Computed values

transition-state theory on r²SCAN+rVV10 predicts that HfCl4 adsorbed on a full inhibitor layer of butanal (bound by butanal → C4H8O*; 0.9 per nm²) on amorphous Si$_3$N$_4$ film surface with NH$_2$ and NH site densities of 4.3 and 4.3 nm⁻², respectively (1.16 nm² of surface per supercell) (remark: not checked against measurements; one patch of a glass that a learned potential made; the slab has a lower form; with estimated vibrations) has an Arrhenius E$_a$ for molecular desorption at 250 °C of 1.92 eV, a log10(ν$_{des}$ / s⁻¹) for desorption of the intact molecule at 250 °C of 18.8, a log10 of the molecular desorption rate constant in s⁻¹ at 150 °C of -4.1, a log10 of the molecular desorption rate constant in s⁻¹ at 250 °C of 0.3 and a log10 of the molecular desorption rate constant in s⁻¹ at 350 °C of 3.3.
transition-state theory on HSE06-D3(BJ)//r²SCAN+rVV10 predicts that tetrakis(dimethylamido)hafnium adsorbed on a full inhibitor layer of tris(dimethylamino)(methyl)silane (bound by SiMe(NMe2)3 + H* → SiC5H15N2* + C2H7N; 1.4 per nm²) on amorphous SiO2 with 4.1 OH per nm² (1.45 nm² cell) (remark: not checked against measurements; one patch of a glass that a learned potential made; the slab has a lower form; with estimated vibrations) has an Arrhenius E$_a$ for molecular desorption at 250 °C of 0.88 eV, a log10 of the molecular desorption rate constant in s⁻¹ at 150 °C of 8.6, a log10 of the molecular desorption rate constant in s⁻¹ at 250 °C of 10.6 and a log10 of the molecular desorption rate constant in s⁻¹ at 350 °C of 12.0.
transition-state theory on optB88-vdW//r²SCAN+rVV10 predicts that TiCl4 adsorbed on a full inhibitor layer of bis(dimethylamino)dimethylsilane (bound by SiMe2(NMe2)2 → SiC6H17N2* + ½ H2; 1.9 per nm²) on bare Ru(0001) slab (1.57 nm² of surface per supercell) (remark: not checked against measurements; it binds more strongly between the inhibitors; the adsorbed precursor is ionized, so this holds only at about one per cell; with estimated vibrations) has an Arrhenius E$_a$ for molecular desorption at 250 °C of 0.89 eV, a log10 of the molecular desorption rate constant in s⁻¹ at 150 °C of 5.6, a log10 of the molecular desorption rate constant in s⁻¹ at 250 °C of 7.6 and a log10 of the molecular desorption rate constant in s⁻¹ at 350 °C of 9.0.
transition-state theory on optB88-vdW//r²SCAN+rVV10 predicts that tetrakis(dimethylamido)hafnium adsorbed on a full inhibitor layer of pyridine (bound by pyridine → C5H4N* + ½ H2; 4.7 per nm²), less one molecule per cell, on bare Cu(111) slab (1.48 nm² of surface per supercell) (remark: not checked against measurements; with estimated vibrations) has an Arrhenius E$_a$ for molecular desorption at 250 °C of 1.06 eV, a log10 of the molecular desorption rate constant in s⁻¹ at 150 °C of 6.5, a log10 of the molecular desorption rate constant in s⁻¹ at 250 °C of 8.9 and a log10 of the molecular desorption rate constant in s⁻¹ at 350 °C of 10.5.
transition-state theory on r²SCAN+rVV10 gives Mo(C6H6)2 adsorbed on a full inhibitor layer of acetylacetone (enol) (bound by Hacac → C5H7O2* + ½ H2; 3.3 per nm²), less one molecule per cell, on bare Mo(110) slab (1.54 nm² of surface per supercell) (remark: not checked against measurements; a structure isn't fully relaxed; with estimated vibrations) an Arrhenius E$_a$ for molecular desorption at 250 °C of 0.70 eV, a log10(ν$_{des}$ / s⁻¹) for desorption of the intact molecule at 250 °C of 16.4, a log10 of the molecular desorption rate constant in s⁻¹ at 150 °C of 8.1, a log10 of the molecular desorption rate constant in s⁻¹ at 250 °C of 9.7 and a log10 of the molecular desorption rate constant in s⁻¹ at 350 °C of 10.8.
transition-state theory on ωB97M-V//r²SCAN+rVV10 gives HfCl4 adsorbed on a full inhibitor layer of trimethoxy(propyl)silane (bound by Si(nPr)(OMe)3 + H* → SiC5H13O2* + CH4O; 2.0 per nm²), less one molecule per cell, on amorphous TiO2 with 4.1 OH per nm² (1.46 nm² cell) (remark: not checked against measurements; one patch of a glass that a learned potential made; with estimated vibrations) an Arrhenius E$_a$ for molecular desorption at 250 °C of 2.01 eV, a log10 of the molecular desorption rate constant in s⁻¹ at 150 °C of -6.1, a log10 of the molecular desorption rate constant in s⁻¹ at 250 °C of -1.5 and a log10 of the molecular desorption rate constant in s⁻¹ at 350 °C of 1.6.
transition-state theory on optB88-vdW//r²SCAN+rVV10 predicts that tricarbonyl(cycloheptatriene)molybdenum adsorbed on a full inhibitor layer of acetic acid (bound by AcOH + OH* → C2H3O2* + H2O; 5.4 per nm²) on OH-terminated amorphous Al$_2$O$_3$ (7.2 OH nm⁻²) (1.11 nm² of surface per supercell) (remark: not checked against measurements; one patch of a glass that a learned potential made; the reference layer relaxed to a lower form; the slab has a lower form; with estimated vibrations) has an Arrhenius E$_a$ for molecular desorption at 250 °C of 0.77 eV, a log10 of the molecular desorption rate constant in s⁻¹ at 150 °C of 8.7, a log10 of the molecular desorption rate constant in s⁻¹ at 250 °C of 10.5 and a log10 of the molecular desorption rate constant in s⁻¹ at 350 °C of 11.7.
transition-state theory on r²SCAN+rVV10 gives HfCl4 adsorbed on a full inhibitor layer of p-toluidine (bound by toluidine → C7H8N* + ½ H2; 2.0 per nm²) on bare W(110) slab (1.48 nm² of surface per supercell) (remark: not checked against measurements; with estimated vibrations) an Arrhenius E$_a$ for molecular desorption at 250 °C of 1.34 eV, a log10(ν$_{des}$ / s⁻¹) for desorption of the intact molecule at 250 °C of 18.3, a log10 of the molecular desorption rate constant in s⁻¹ at 150 °C of 2.4, a log10 of the molecular desorption rate constant in s⁻¹ at 250 °C of 5.4 and a log10 of the molecular desorption rate constant in s⁻¹ at 350 °C of 7.5.
transition-state theory on optB88-vdW//r²SCAN+rVV10 predicts that hexanethiol adsorbed on bare (100) face of TiN (1.16 nm² of surface per supercell) (remark: not checked against measurements; crowded by its periodic images) has an Arrhenius E$_a$ for molecular desorption at 250 °C of 1.24 eV, a log10 of the molecular desorption rate constant in s⁻¹ at 150 °C of 3.8, a log10 of the molecular desorption rate constant in s⁻¹ at 250 °C of 6.6, a log10 of the molecular desorption rate constant in s⁻¹ at 350 °C of 8.5 and a log10 of the molecular desorption rate constant in s⁻¹ at 450 °C of 9.8.
transition-state theory on rev-vdW-DF2//r²SCAN+rVV10 gives RuO4 adsorbed on a-HfO$_2$ with 6.7 F/nm² (1.19 nm² of surface per supercell) (remark: not checked against measurements; one patch of a glass that a learned potential made; the slab has a lower form) an Arrhenius E$_a$ for molecular desorption at 250 °C of 0.65 eV, a log10 of the molecular desorption rate constant in s⁻¹ at 150 °C of 8.1, a log10 of the molecular desorption rate constant in s⁻¹ at 250 °C of 9.6, a log10 of the molecular desorption rate constant in s⁻¹ at 350 °C of 10.6 and a log10 of the molecular desorption rate constant in s⁻¹ at 450 °C of 11.3.